Computed values

With ωB97X-D3(BJ), we obtain for the product complex of the gas-phase protolysis Ni(CH2CHCH2)Cp + CH3C(O)OH → Ni(CH3C(O)O)Cp + CH3CHCH2 (S = 0) a Ni-C distance (bond that the reaction breaks) of 2.03 Å, a Ni-C Mayer bond order (bond that the reaction breaks) of 1.20, a H-O distance (bond that the reaction breaks) of 2.60 Å, a H-O Mayer bond order (bond that the reaction breaks) of 0.00, a Ni-O distance (bond that the reaction forms) of 1.86 Å and a Ni-O Mayer bond order (bond that the reaction forms) of 0.68.